In experiments on MgO (Fm-3m), the band gap is 7.8 eV (direct). We ran hybrid DFT (HSE06) on h-magnesia and found that its theoretical widest band gap in the vicinity of the Fermi level is 4.869 eV and its theoretical occupied-unoccupied gap is 4.869 eV.
When GeBi2Te4 (space group R3m) is calculated with DFT (LDA), the hole effective mass (harmonic mean over directions) is 0.227 mₑ.
When monoclinic hafnium titanate(010) (space group Pc) (4.7 Å film) is calculated with DFT (PBEsol), the surface energy per unit area is 1.02 J/m^2.
When orthorhombic ReMoNb<sub>2</sub>S<sub>8</sub> (space group Pmm2) is calculated with DFT (LDA), the volume per atom is 17.3 Å³/atom.